Calculated properties

zinc blende Al0.75Sc0.25N with La on 16.7% of the cation sites, stress-free, one quasi-random Al28Sc12La8N48 cell | r2SCAN+rVV10 | effective coordination number around Al 4.0 | average first-shell bond length of Al 1.926 Å | effective coordination number around Sc 3.9 | average first-shell bond length of Sc 2.083 Å | effective coordination number around La 3.9 | average first-shell bond length of La 2.364 Å
hcp Co (P63/mmc), Cu on Co's site next to a vacancy of Co, in the lowest form on its migration path | DFT-PBEsol | on-site magnetic moment of the solute 0.1 μB | difference in total spin moment between the defective and perfect supercells, M(defect) − M(perfect) -2.7 μB
scission of surface-bound BH2N(CH3)2 into surface-bound N(CH3)2 and BH2 on Mo(110) | optB88-vdW//rev-vdW-DF2 (remark: not checked against measurements) | surface reaction energy ΔE, each adsorbate in its own cell 0.37 eV
clean GaN(10-10), reaction AlCl3(g) → AlCl2* + Cl* (dissociative adsorption; AlCl2 goes to the Ga atom and Cl to the N atom) at two bonded surface atoms (bare Ga and bare N), 1.32 nm² cell | r2SCAN+rVV10 (remark: this method missed its lab check on barriers) | activation energy from the adsorbed state 4.13 eV | ETS − E(separated reactants) 0.70 eV | backward reaction barrier 0.03 eV
C54 TiSi2 (Fddd), Ta on Ti's site next to a vacancy of Ti, in the lowest form on its migration path | DFT-PBEsol (remark: a rival form or path lies close; not checked against measurements) | lowest principal value of the force dipole tensor (positive when it dilates the crystal) -4.0 eV | median of the three elastic dipole tensor eigenvalues (positive when the crystal tends to expand) -1.2 eV | largest principal value of the elastic dipole tensor (positive for lattice expansion) -1.1 eV
Mg2Rh (I4/mmm), structure optimized with r2SCAN | DFT-PBEsol | Sharvin conductance per unit area through the (001) plane 0.635 ×10¹⁵ S/m² | Sharvin conductance per unit area through the (100) plane 0.559 ×10¹⁵ S/m² | Sharvin conductance per unit area through the (110) plane 0.494 ×10¹⁵ S/m² | Sharvin conductance per unit area through the (101) plane 0.550 ×10¹⁵ S/m² | Sharvin conductance per unit area through the (111) plane 0.514 ×10¹⁵ S/m²
otherwise clean GaAs(001)-c(4×4)α, reaction PH3(g) + CH3* → PH2* + CH4(g) (exchange with a surface group; the molecule's H atom bonds to the surface group's C atom, and the rest of the molecule stays on the surface) at a surface Ga atom, a neighbouring As bears H, the dimer is the middle one of its block, 1.28 nm² cell | r2SCAN+rVV10 | ZPE shift of the forward reaction barrier, from the adsorbed state -0.09 eV | ΔE_ZPE of the TS with respect to the separated reactants -0.02 eV | zero-point correction to E_ads before reaction 0.07 eV | zero-point energy correction to the reaction energy from the separated reactants to the separated products 0.05 eV
SrAg (Pnma), crystal structure from r²SCAN, cell edges b, c, a in order of increasing length | LAK + Boltzmann transport with a constant mean free path (remark: the same calculation in r2SCAN missed its lab check) | 295 K Hall concentration (unsigned, from the mean Hall coefficient) 10.2 ×10²² cm⁻³ | Hall mobility per nm of mean free path at 295 K 0.282 cm²/Vs
Ni2Al3 (P-3m1), off-center C on the Al site, Al site, Wyckoff position 2d | RPBE + defect scattering theory (remark: not checked against measurements) | average residual resistivity per at.% over crystal directions, dilute limit 15.7 μΩ cm per at.%
clean c-TaN(100) with a distorted structure, Si atom (bonded to N and 3 C) of intact adsorbed SiMe3(NMe2), surface coverage 0.65 nm⁻² | RPBE ΔSCF on r2SCAN+rVV10 geometries (remark: its lab check passed, but had no case like this; the thin slab distorts; the surface is metastable, as it has a lower form; the slab is probably too thin, so it may be 0.4 eV off; at best metastable, as a reacted form is lower; the hole is probably overscreened in this small cell) | Fermi-referenced Si 2p3/2 XPS binding energy calibrated to a single measured peak 102.38 eV
hydroxylated monoclinic HfO2(-111), with 2.3 terminal OH and 2.3 bridging OH per nm², reaction O-H* + MoCl5 → O-MoCl4* + HCl (first ligand exchange), 1.31 nm² cell | HSE06-D3(BJ)//r2SCAN+rVV10 (remark: not checked against measurements; other bonds change too) | energy of reaction between isolated reactants and isolated products -1.72 eV
diamond cubic Si (Fd-3m), Se on Si's site next to Se on Si's site, net spin 1 μB at charge +1 and 0 μB at charge 0 | r2SCAN + one-dimensional multiphonon theory with HSE06 coupling (remark: depends on the cell's size; from an extrapolated curve; other routes probably dominate; such values missed their lab check badly, and real capture can be far faster) | direct multiphonon electron capture cross-section at 300 K, charge state +1 1.7e-15 cm²
one manganese atom on an unsupported 1H-TaS2 monolayer with a pair of sulfur vacancies stacked directly above one another in the two faces | rev-vdW-DF2 (remark: the same calculation in r2SCAN+rVV10 missed its lab check) | adsorption energy at the most stable site, relative to the isolated atom (positive = bound) 3.49 eV | transition-state energy relative to the isolated atom, for passage through the sheet -1.67 eV | energy relative to bulk Mn at its deepest site 0.45 eV | ΔETS for passing through the sheet (ref. bulk Mn) 2.27 eV | energy at the most stable site relative to an adatom on the pristine sheet 0.13 eV | transition-state energy of through-layer migration, adatom on the pristine layer as reference 1.95 eV
CCHC(C)CHCHCC on CN-precovered Ru(0001) (2.0 CN/nm²), supercell area of 1.02 nm² | RPBE//rev-vdW-DF2 (remark: the same calculation in rev-vdW-DF2 missed its lab check on clean surfaces) | reaction energy of formation from gaseous CH4 and gaseous H2 11.23 eV | ΔΔE_ads vs. clean surface (positive = weaker binding) 0.12 eV
amorphous Ga2O3, O atom (neighbours Ga at 1.83 Å (which has 4 O), Ga at 1.85 Å (4 O), Ga at 2.10 Å (5 O); 3.38 Å from the defect) at an O vacancy holding one H (charge +1; as H on metal; the missing O was bonded to 3 Ga; nearest metals Ga at 1.8 Å, Ga at 1.9 Å, Ga at 2.4 Å, Ga at 3.3 Å and Ga at 3.6 Å) | HSE06 ΔSCF on r2SCAN geometries (remark: not checked against measurements; a learned potential made the glass; without the cell's charged background, about 0.2 eV higher per unit of positive charge) | O 1s core-level binding energy shift relative to the O average in the defect-free film 0.24 eV
gaseous Ga(SMe)3⁻, doublet, anion of: tris(methanethiolato)gallium | ωB97X-D3(BJ) | Ga partial atomic charge (Hirshfeld) 0.08 e | Hirshfeld charge on each methanethiolato ligand -0.36 e | Hirshfeld atomic spin population of gallium 0.65 | Hirshfeld spin population on each methanethiolato ligand 0.12
dissociation of gaseous NiCl into Ni and Cl atoms | ωB97M-V//ωB97X-D3(BJ) (remark: not checked against measurements; the double hybrid and the other functionals disagree; an electronic state is unsure) | BDE(0 K) 4.00 eV
amorphous Si3N4 with 4.3 NH2 and 4.3 NH per nm², reaction N-H* + MoOF4 → N-MoOF3* + HF at a full inhibitor layer of acetic acid (bound by AcOH + NH2* → C2H3O2* + NH3; 4.3 per nm²), less one molecule per cell,, 1.16 nm² cell, gas at 10 Pa | transition-state theory on r2SCAN+rVV10 (remark: not checked against measurements; its edge-sharing tetrahedra may be unusually reactive; one patch of a glass that a learned potential made; the slab has a lower form; with estimated vibrations) | log10 of the first-order rate constant for desorption of the gaseous product in s⁻¹ at 400 °C 10.3 | log10 of the reactive sticking coefficient at 400 °C -2.8
reaction AlH(iPr-amd)* → AlH* + iPr-amd* on Al-terminated θ-CuAl2(001), iPr-amd: N,N'-diisopropylacetamidinate | harmonic transition-state theory on r2SCAN+rVV10//rev-vdW-DF2 (remark: the same calculation in rev-vdW-DF2 missed its lab check on barriers; the saddle has no imaginary mode on a rigid slab) | log10 kf(200 °C) in s⁻¹ 2.4 | log10 kf(300 °C) in s⁻¹ 4.3 | log10 kf(400 °C) in s⁻¹ 5.7 | log₁₀(k_−1/s⁻¹), reverse step, per site with θ = 1 for each reacting adsorbate, T = 300 °C 2.7
the second transition state in the aqueous cleavage of the Si-H bond of Si(OSiH3)2(SiH3)-H (a cluster model of silicon's native oxide) by water, 3 further explicit waters, in pure water, associative path; at this point: Si-H breaks and 2 H transfers | B3LYP-D4/C-PCM | Si–H(leaving group) distance 1.699 Å | absolute value of the imaginary frequency 423 cm-1
gas-phase reaction Sn(nPr)4 → SnH(nPr)3 + propene | CCSD(T)//PBE0-D3(BJ) (remark: not checked against measurements) | ΔrH(298 K) 103.3 kJ/mol
a-In–Ga–Zn–O with cation ratio In:Ga:Zn = 2:2:1, In atom (bonded to 6 O at 2.08 to 2.47 Å), defect-free, melt-quenched sample 1 | LAK on r2SCAN geometries (remark: such values missed their lab check, which had only other elements; a learned potential made the glass) | C_Q (e²qQ/h) of ¹¹⁵In -178 MHz
hydroxylated alpha-phase Al2O3 (0001) with 15.3 × 10¹⁴ bridging OH groups per cm², C atom (in C2H6Al; bonded to 3 H and Al; one of 2 alike) of the adsorbed product of the step O-SiMe3* + AlMe3 → O-AlMe2* + SiMe4 (earlier: SiMe3(NMe2) binds at O-H and loses NMe2 as HNMe2), surface coverage 0.73 nm⁻² | r2SCAN ΔSCF on r2SCAN+rVV10 geometries (remark: its lab check passed, but had no case like this; the product may have lower forms) | carbon 1s ionisation energy referred to the adsorbate-free surface's vacuum level after calibration against a single measured line 287.61 eV
the gas-phase dissociation AlMe2(vinyl) → AlMe2 + C2H3 | PBE0-D3(BJ)//ωB97X-D3(BJ) (remark: not checked against measurements) | BDE(0 K) 3.74 eV